First-principles data

| compound | symmetry | system | method | remark | result |
|---|---|---|---|---|---|
| Ti5Si3 | P63/mcm | Cl trapped at a vacancy of Si, Cl adjacent to 9 Ti and 2 Si, including the cost of creating the Si vacancy, relative to gas-phase Cl2 and pure silicon | r²SCAN | not checked against measurements | energy of solution ΔE_sol (ZPE not included) 1.38 eV; solution energy E_sol including zero-point energy 1.40 eV |
| Ru2Al3 | I4/mmm | substitutional sodium on the aluminum site (Na_Al), lowest-energy inequivalent site | optB86b-vdW on r²SCAN geometries | not checked against measurements | solution energy of Na relative to bulk Na and bulk Al 3.43 eV |
| IrO2 | P42/mnm | substitutional manganese on the oxygen site (Mn_O) | r²SCAN | not checked against measurements | heat of solution of manganese (references: bulk Mn, O2) 3.73 eV |
| an extra Rh atom in amorphous Ta2O5 | - | charge +3, Fermi level at mid-gap, mean over cells' lowest sites | r²SCAN | not checked against measurements; a learned potential made the glass | solution energy with bulk rhodium as the reference state 1.37 eV; solution energy relative to an isolated Rh atom -4.04 eV |